First-principles data

Pd8MnV2, (100)-oriented film, roughly 13 angstroms thick, using the ordered phase's crystallographic axes, outermost palladium atoms replaced by silver
functional: HSE12s
density of states within about 0.2 eV of the Fermi energy: 0.288 states/eV per atom
degree of spin polarisation around EF: 3.12 %
maximum local spin moment: 4.593 Bohr magnetons

FeMnB2 (Amm2), (010) surface, 4.3 Å thick film
functional: HSE06 hybrid DFT
WF: 4.39 eV

GaFeV2 (Ama2)
functional: r2SCAN meta-GGA
unit-cell parameter a: 4.574 Å
b: 6.602 Å
c-axis length: 6.540 Å

InCuSrSe3 (P21/m), (010) surface, 8.1 Å thick film
functional: r2SCAN+D3(BJ)-ATM
ionization potential: 5.17 eV

VMnYSi2 (I-4m2)
functional: r2SCAN meta-GGA
remark: doubtful
magnetic moment per atom: 0.16 μB per atom

BaSO4 (Pnma), (001) surface, 10.7 Å film
functional: MACE-MPA-0 (machine-learned potential)
surface formation energy: 0.37 J m⁻²

Sn8TeS7 (Cm)
functional: rev-vdW-DF2
mean atomic volume: 25.9 Å3/atom

CdCu2SiSe3Te (Cm)
functional: HSE06 hybrid DFT
shortest nearest-neighbor distance: 2.297 Å